{"compound": "Ba1 Ni2 P4", "space_group": "I4/mmm", "method": "HISS+SOC", "calculated VBM–CBM gap [eV]": 0.00}
{"compound": "Ag2 Be1 S4 Sn1", "space_group": "I4̄2m", "system": "substitutional Bi impurity at the Sn site, 1-in-4 replacement", "method": "hybrid DFT (HSE06)", "calculated largest gap near EF [eV]": 0.322, "calculated energy gap between occupied and unoccupied states [eV]": 0.000}
{"compound": "TiS2", "space_group": "I4/m", "system": "neutral S vacancy (site 1 of 2), 36-atom cell, Ti-rich", "method": "DFT (r2SCAN)", "defect formation energy [eV]": -0.45}
{"compound": "Cl1 O3 Sc1 Sr2 (100)", "space_group": "P4/nmm", "system": "d_slab = 10.2 Å", "method": "hybrid DFT (HSE06)", "surface energy σ [J/m2]": 0.79}